First-principles data

diamond (C), substitutional silver, charge -1, spin 1, about C3v symmetry, nucleus: C with 4 C at 1.50 to 1.57 Å, 2.56 Å from the atom with the most spin, mean of 6 alike by r²SCAN on HSE06 geometries (remark: in a test radical the isotropic part was over 25% off the all-electron value) => isotropic ¹³C hyperfine coupling a -7.61 MHz, axial ¹³C hyperfine coupling b (A∥ = a + 2b) 0.59 MHz
4H-SiC (space group P6₃mc, No. 186), boron on the carbon site neighboring sulfur on the carbon site, 4H polytype, charge 0, spin 1/2, on the hexagonal site of C and the quasi-cubic site of C, about C1 symmetry, nucleus: C with 4 Si at 1.84 to 1.89 Å, 1.84 Å from the atom with the most spin by r²SCAN on HSE06 geometries (remark: probably depends on the cell's size; in a test radical the isotropic part was over 25% off the all-electron value) => isotropic ¹³C hyperfine coupling a 41.0 MHz, axial ¹³C hyperfine coupling b (A∥ = a + 2b) 0.76 MHz
c-BN, carbon on the nitrogen site neighboring carbon on the nitrogen site, charge -1, spin 1/2, about C2v symmetry, nucleus: C with 4 B at 1.56 to 1.62 Å, part of the defect and with the most spin, mean of 2 alike by DD-PBE0 on HSE06 geometries => isotropic ¹³C hyperfine coupling a 31.1 MHz, axial ¹³C hyperfine coupling b (A∥ = a + 2b) 30.8 MHz, net spin on the atom (in its Voronoi cell) 0.249 electrons